Recoil-free γ-ray resonance absorption by tin-119 in Sr-Zn-Al-Sn compound Sr2Zn3AlSn4 [P-4m2, No. 115] was studied in r²SCAN, where its average isomer shift relative to CaSnO3 or SnO2 equals 2.00 mm/s.

Recoil-free γ-ray resonance absorption by tin-119 in Y-Ir-Sn compound YIr2Sn2 [P4/nmm, No. 129] was studied in r²SCAN, where its average isomer shift relative to CaSnO3 or SnO2 equals 1.43 mm/s.

Within r²SCAN, the 119Sn Mössbauer spectrum of Sr2PdPt3Sn4 [P-4m2] is found to have an average isomer shift relative to CaSnO3 or SnO2 of 1.72 mm/s.

Recoil-free γ-ray resonance absorption by tin-119 in La-Ni-Sn compound La3Ni4Sn4 [Immm, No. 71] was studied in r²SCAN, where its average isomer shift relative to CaSnO3 or SnO2 equals 1.75 mm/s.

Within r2SCAN+rVV10, the 119Sn Mössbauer spectrum of Sn3GeS6 [P21/m] is found to have an average isomer shift relative to CaSnO3 or SnO2 of 1.98 mm/s.

Recoil-free γ-ray resonance absorption by tin-119 in Ag-Au-Sn compound AgAu2Sn3 [Pnma, No. 62] was studied in r²SCAN, where its average isomer shift relative to CaSnO3 or SnO2 equals 2.52 mm/s.

Recoil-free γ-ray resonance absorption by tin-119 in Ba-Ga-Sn compound Ba2GaSn2 [C2/m, No. 12] was studied in r²SCAN, where its average isomer shift relative to CaSnO3 or SnO2 equals 2.11 mm/s.

Within r²SCAN, recoil-free γ-ray resonance absorption by tin-119 in Ni-Sn compound NiSn [Pbam, No. 55] is found to have an average isomer shift relative to CaSnO3 or SnO2 of 1.71 mm/s.

Within r²SCAN, recoil-free γ-ray resonance absorption by tin-119 in La-Zn-Sn compound LaZnSn2 [P4/nmm, No. 129] is found to have an average isomer shift relative to CaSnO3 or SnO2 of 2.17 mm/s.

The 119Sn Mössbauer spectrum of Ba2AgIn4Sn3 [P-4m2] was studied in r²SCAN, where its average isomer shift relative to CaSnO3 or SnO2 equals 2.13 mm/s.

Within r²SCAN, the 119Sn Mössbauer spectrum of Ba2Rh2Sn3 [C2/m] is found to have an average isomer shift relative to CaSnO3 or SnO2 of 1.88 mm/s.

Within r2SCAN+rVV10, recoil-free γ-ray resonance absorption by tin-119 in calcium tin telluride CaSn3Te4 [I4/mmm, No. 139] is found to have an average isomer shift relative to CaSnO3 or SnO2 of 3.56 mm/s.